| formula | space group | system | functional | remark | net moment [μB/atom] |
|---|---|---|---|---|---|
| FeCoMn2 | Fm-3m | on the lattice of FeCoPd2 | DFT (PBEsol) | doubtful | 1.80 |